Simulation summary

Compound, Space group, Case, Method, ΔEf [eV per atom]
orthorhombic Ca₅Al₂Bi₆, #55, -, r²SCAN+rVV10, -0.76
ZnGaAsS, R3m, -, r²SCAN+rVV10, -0.67
trigonal Sb₄SiSe₄, #164, -, r²SCAN+D4, -0.10
Er2ZnGe3, Fmmm, -, r2SCAN, -0.59
rhombohedral Zr₅Ga₂C₃, #166, -, r2SCAN, -0.88
monoclinic SiTeSe, #14, -, r²SCAN+D4, -0.29
rhombohedral CdAlAsS, #160, -, HSE06, -0.73
monoclinic SrSb₃, #12, -, r2SCAN, -0.61
rhombohedral Bi₃SbTe₆, #160, -, HSE06, -0.22
orthorhombic BaPt₅Ge₂, #71, -, r2SCAN, -0.62
rhombohedral KHfTe₂, #166, without spin polarization, r²SCAN+rVV10, -1.05
tetragonal Nb₄NiSi, #124, -, r2SCAN, -0.40